DFT results

Q: What does r2SCAN give for a (112̄3) slab of PrNiHgH₂ [P6₃/mmc] (spin-restricted)?
A: The surface energy per unit area is 1.0 J m-2.

Q: What does r2SCAN give for a (001) slab of Ca₂NdMg₄Ge₄ [Imm2]?
A: The surface energy per unit area is 0.8 J m-2.

Task: estimate the r2SCAN+rVV10 result for the (100) surface of CsFe(CN)3 [Fm-3m] (no spin) (remark: may be polar).
Answer: surface energy per unit area 0.7 J m-2

Q: What does r2SCAN give for a (001) slab of NbPtAu [P4/nmm]?
A: The surface energy per unit area is 1.0 J m-2.

Task: estimate the r2SCAN+rVV10 result for the (001) surface of PbHfO4 [P-421m].
Answer: surface energy per unit area 1.5 J m-2

Q: What does PBE give for a (221) slab of ThIr₃ [Pm3̄m]?
A: The surface energy per unit area is 1.6 J m-2.

Task: estimate the r2SCAN result for a (001) slab of BaRh₂Si₂ [I4/mmm].
Answer: surface energy per unit area 0.9 J m-2

Task: estimate the r2SCAN result for a (110) slab of Ruddlesden-Popper Sr₂HfO₄.
Answer: surface energy per unit area 1.1 J m-2

In the lab, ZrC (Fm-3m) shows a mean surface energy of 0.9 J/m².
Task: estimate the PBE result for a (100) slab of rock-salt ZrC.
Answer: surface energy per unit area 1.6 J m-2

Task: estimate the r2SCAN result for the (113) surface of ZrIr5Al2 [P4/mmm].
Answer: surface energy per unit area 2.7 J m-2

Task: estimate the r2SCAN result for a (001) slab of Pt₅PbP [P4/mmm].
Answer: surface energy per unit area 1.0 J m-2

Q: What does r2SCAN+rVV10 give for a (111) slab of PdPb₂ [Fm3̄m]?
A: The surface energy per unit area is 0.7 J m-2.